Computed values

r²SCAN+rVV10 gives AgAl₅Se₈ in P4̄2m, No. 111 (temp. 300 K) a lattice thermal conductivity (a) of 3.6 W/(m K), a lattice thermal conductivity (b) of 3.6 W/(m K) and a lattice thermal conductivity (c) of 0.77 W/(m K).
r2SCAN meta-GGA predicts that PdSb₂O₆ in P4₂/mnm, No. 136 (temp. 600 K) has a lattice thermal conductivity (a) of 11 W/(m K), a lattice thermal conductivity (b) of 11 W/(m K) and a lattice thermal conductivity (c) of 13 W/(m K).
r2SCAN meta-GGA gives Hg₂Ge₂AsP₃ in C2, No. 5 (temp. 600 K) a lattice thermal conductivity of 0.85 W/(m K), an isotopically pure lattice thermal conductivity of 0.86 W/(m K), a lattice thermal conductivity in 100 nm grains of 0.64 W/(m K), a lattice thermal diffusivity of 0.49 mm²/s, an isochoric heat capacity of 1.75 MJ/(m³ K) and a heat capacity weighted anharmonic linewidth percent of frequency of 3.7.
r2SCAN meta-GGA gives Tm₂O₂(CN₂) in P3̄m1, No. 164 (temp. 600 K) a lattice thermal conductivity of 4.1 W/(m K), an isotopically pure lattice thermal conductivity of 4.1 W/(m K), a lattice thermal conductivity in 100 nm grains of 3.4 W/(m K), a lattice thermal diffusivity of 1.5 mm²/s, an isochoric heat capacity of 2.76 MJ/(m³ K) and a heat capacity weighted anharmonic linewidth percent of frequency of 6.2.
r2SCAN meta-GGA gives SrCaAl₄O₈ in Imm2, No. 44 (temp. 300 K) a lattice thermal conductivity (a) of 3.4 W/(m K), a lattice thermal conductivity (b) of 3.4 W/(m K) and a lattice thermal conductivity (c) of 3.6 W/(m K).
r²SCAN+U predicts that Ni₂FeAsO₆ in R3, No. 146 (temp. 600 K) has a lattice thermal conductivity of 6.6 W/(m K), an isotopically pure lattice thermal conductivity of 6.7 W/(m K), a lattice thermal conductivity in 100 nm grains of 4.8 W/(m K), a lattice thermal diffusivity of 1.7 mm²/s, an isochoric heat capacity of 3.92 MJ/(m³ K) and a heat capacity weighted anharmonic linewidth percent of frequency of 2.9.
r²SCAN+U predicts that Sr₃MnTi₂O₉ in P3̄m1, No. 164 (temp. 300 K) has a lattice thermal conductivity of 7.7 W/(m K), an isotopically pure lattice thermal conductivity of 7.7 W/(m K), a lattice thermal conductivity in 100 nm grains of 6.6 W/(m K), a lattice thermal diffusivity of 2.7 mm²/s, an isochoric heat capacity of 2.83 MJ/(m³ K) and a heat capacity weighted anharmonic linewidth percent of frequency of 2.8.
r2SCAN meta-GGA gives Rh₂Al₉ in P2₁/c, No. 14 (temp. 600 K) (remark: metallic, and in good metals electrons carry most of the heat; the lattice part leaves out scattering by electrons, so may be too high) a lattice thermal conductivity of 1.4 W/(m K), an isotopically pure lattice thermal conductivity of 1.4 W/(m K), a lattice thermal conductivity in 100 nm grains of 1.2 W/(m K), a lattice thermal diffusivity of 0.54 mm²/s, an isochoric heat capacity of 2.52 MJ/(m³ K) and a heat capacity weighted anharmonic linewidth percent of frequency of 7.5.